Computed values

crystal	symmetry	case	theory	result	experimental value
CsMg3ZnPAs2	Pmm2, orthorhombic	-	QSGW	photon energy at which the absorption coefficient reaches 10 μm⁻¹ 3.246 eV; 589 nm reflectivity 23.36 %; n(589 nm) 2.871; extinction coefficient at 589 nm 0.002; n(193 nm) 1.562; extinction coefficient at 193 nm 2.362	-
Al4B2N2As3P	P1	at 10 GPa	evGW0@r²SCAN	photon energy at which the absorption coefficient reaches 10 μm⁻¹ 3.293 eV; 589 nm reflectivity 25.52 %; n(589 nm) 3.040; extinction coefficient at 589 nm 0.062; n(193 nm) 2.967; extinction coefficient at 193 nm 2.552	-
gallium dibromide	C2/m, monoclinic	-	evGW0@PBEsol	photon energy at which the absorption coefficient reaches 10 μm⁻¹ 4.825 eV; 589 nm reflectivity 10.41 %; n(589 nm) 1.952; extinction coefficient at 589 nm 0.000; n(193 nm) 2.205; extinction coefficient at 193 nm 0.518	-
Ta2O5	C2/m	at 3 GPa	DFT-PBEsol	photon energy at which the absorption coefficient reaches 10 μm⁻¹ 3.178 eV; 589 nm reflectivity 19.83 %; n(589 nm) 2.605; extinction coefficient at 589 nm 0.024; n(193 nm) 1.928; extinction coefficient at 193 nm 1.204	Ta2O5 (phase not stated) at ambient pressure: refractive index = 2.24 (single crystal, at 514.5 nm)
Ca2AlTaO6	Fm-3m, cubic	with the lattice vectors of Sr2AlTaO6	DFT-PBEsol	photon energy at which the absorption coefficient reaches 10 μm⁻¹ 4.363 eV; 589 nm reflectivity 15.08 %; n(589 nm) 2.269; extinction coefficient at 589 nm 0.000; n(193 nm) 2.212; extinction coefficient at 193 nm 1.162	-
Ga2SeSTe	Cc, monoclinic	-	LAK	photon energy at which the absorption coefficient reaches 10 μm⁻¹ 2.901 eV; 589 nm reflectivity 21.98 %; n(589 nm) 2.765; extinction coefficient at 589 nm 0.000; n(193 nm) 1.999; extinction coefficient at 193 nm 1.795	-
zinc metasilicate	Pnma, orthorhombic	with the lattice vectors of ZnGeO3	DFT-HSE06	photon energy at which the absorption coefficient reaches 10 μm⁻¹ 5.890 eV; 589 nm reflectivity 9.715 %; n(589 nm) 1.906; extinction coefficient at 589 nm 0.000; n(193 nm) 2.218; extinction coefficient at 193 nm 0.220	unstrained ZnSiO3 (amorphous): refractive index = 1.65 (at 589 nm)
Cd3MgS3Se	Amm2, orthorhombic	-	DFT-r2SCAN	photon energy at which the absorption coefficient reaches 10 μm⁻¹ 3.245 eV; 589 nm reflectivity 18.66 %; n(589 nm) 2.498; extinction coefficient at 589 nm 0.219; n(193 nm) 2.144; extinction coefficient at 193 nm 1.568	-
La4HfZrO10	Amm2, orthorhombic	-	DFT-PBEsol	photon energy at which the absorption coefficient reaches 10 μm⁻¹ 4.769 eV; 589 nm reflectivity 13.17 %; n(589 nm) 2.139; extinction coefficient at 589 nm 0.000; n(193 nm) 2.291; extinction coefficient at 193 nm 1.208	-
bismuth germanate	I4/mmm, tetragonal	uniaxial strain ε = +4.5% along [110]	r²SCAN+D3(BJ)	photon energy at which the absorption coefficient reaches 10 μm⁻¹ 4.168 eV; 589 nm reflectivity 18.83 %; n(589 nm) 2.533; extinction coefficient at 589 nm 0.001; n(193 nm) 2.549; extinction coefficient at 193 nm 1.636	Bi4Ge3O12 (I-43d): refractive index = 2.15 (undoped)
Y6ScInN8	P2/m, monoclinic	-	DFT-HSE06	photon energy at which the absorption coefficient reaches 10 μm⁻¹ 2.357 eV; 589 nm reflectivity 26.19 %; n(589 nm) 3.085; extinction coefficient at 589 nm 0.179; n(193 nm) 2.558; extinction coefficient at 193 nm 1.024	-
Ca3In3Sn2VO14	P321, trigonal	-	DD-r²SCANH	photon energy at which the absorption coefficient reaches 10 μm⁻¹ 4.013 eV; 589 nm reflectivity 10.40 %; n(589 nm) 1.952; n(193 nm) 2.040; extinction coefficient at 193 nm 0.682	-